Crystal & Symmetry & experiment & Functional & Remark & Result \\
\hline
VLiP2O7 & No. 4 & - & r2SCAN+U and HSE06 & - & electronic part of the relative permittivity (εel) 2.78; ionic contribution to the dielectric constant 3.83; index of refraction 1.67; linear birefringence 0.062; sub-bandgap reflectance 0.062; clamped-ion polarisability 11.5 Å³ per formula unit \\
alpha-quartz-type BAsO4 & - & BAsO4 (tetragonal, I-4): refractive index 1.68 (at 589 nm) & HSE & - & electronic part of the relative permittivity (εel) 2.97; index of refraction 1.72; linear birefringence 0.035; sub-bandgap reflectance 0.070; clamped-ion polarisability 5.87 Å³ per formula unit \\
Ba2ZrOSe3 & Immm & - & r2SCAN and r2SCAN+rVV10 & has imaginary modes & electronic part of the relative permittivity (εel) 6.26; index of refraction 2.50; linear birefringence 0.237; sub-bandgap reflectance 0.184; clamped-ion polarisability 28.3 Å³ per formula unit; highest polar LO phonon frequency 487 cm^-1 \\
HfMgO3 & No. 63 & - & HSE & - & electronic part of the relative permittivity (εel) 3.80; index of refraction 1.95; linear birefringence 0.042; sub-bandgap reflectance 0.104; clamped-ion polarisability 6.77 Å³ per formula unit \\
ScSe2 & P-1 & - & HSE & - & electronic part of the relative permittivity (εel) 7.84; index of refraction 2.80; linear birefringence 0.666; sub-bandgap reflectance 0.224; clamped-ion polarisability 12.6 Å³ per formula unit \\
La3Se4O12F & No. 186 & - & r²SCAN & has imaginary modes & electronic part of the relative permittivity (εel) 2.96; ionic contribution to the dielectric constant 4.89; index of refraction 1.72; linear birefringence 0.014; sub-bandgap reflectance 0.070; clamped-ion polarisability 34.6 Å³ per formula unit \\
NaCdSbS3 & C2/c & - & r²SCAN & - & electronic part of the relative permittivity (εel) 6.43; ionic contribution to the dielectric constant 8.22; index of refraction 2.54; linear birefringence 0.130; sub-bandgap reflectance 0.189; clamped-ion polarisability 21.8 Å³ per formula unit \\
NiPdB2O6 & No. 148 & - & HSE & - & electronic part of the relative permittivity (εel) 5.50; index of refraction 2.34; linear birefringence 0.306; sub-bandgap reflectance 0.162; clamped-ion polarisability 12.9 Å³ per formula unit \\
Ti2Ca2SrO7 & No. 139 & - & r²SCAN & - & electronic part of the relative permittivity (εel) 4.94; index of refraction 2.22; linear birefringence 0.016; sub-bandgap reflectance 0.144; clamped-ion polarisability 19.9 Å³ per formula unit; highest polar LO phonon frequency 791 cm^-1 \\
K2CoCr4O14·2H2O & P-1 & - & HSE & - & electronic part of the relative permittivity (εel) 3.00; index of refraction 1.73; linear birefringence 0.190; sub-bandgap reflectance 0.072; clamped-ion polarisability 34.6 Å³ per formula unit \\
C4H12Cu3Mo2N2O10 & No. 2 & - & r2SCAN+U+rVV10 and HSE06 & - & electronic part of the relative permittivity (εel) 3.48; ionic contribution to the dielectric constant 2.97; index of refraction 1.87; linear birefringence 0.084; sub-bandgap reflectance 0.091; clamped-ion polarisability 31.6 Å³ per formula unit \\
V3K5F14 & No. 66 & - & r2SCAN+U and HSE06 & - & electronic part of the relative permittivity (εel) 2.09; ionic contribution to the dielectric constant 5.48; index of refraction 1.45; linear birefringence 0.006; sub-bandgap reflectance 0.033; clamped-ion polarisability 21.4 Å³ per formula unit \\
HfP2O7 & Pa-3 & - & HSE & - & electronic part of the relative permittivity (εel) 2.56; index of refraction 1.60; linear birefringence 0.000; sub-bandgap reflectance 0.053; clamped-ion polarisability 12.2 Å³ per formula unit \\
Sc2Te3O9 & No. 14 & - & r²SCAN & - & electronic part of the relative permittivity (εel) 4.04; ionic contribution to the dielectric constant 9.38; index of refraction 2.01; linear birefringence 0.074; sub-bandgap reflectance 0.113; clamped-ion polarisability 25.5 Å³ per formula unit \\
LiNH11B3 & No. 9 & - & HSE & - & electronic part of the relative permittivity (εel) 2.34; index of refraction 1.53; linear birefringence 0.017; sub-bandgap reflectance 0.044; clamped-ion polarisability 9.93 Å³ per formula unit \\
Ba2Cr2Ti4O13 & C2/m & - & HSE & - & electronic part of the relative permittivity (εel) 4.52; index of refraction 2.13; linear birefringence 0.168; sub-bandgap reflectance 0.130; clamped-ion polarisability 34.1 Å³ per formula unit \\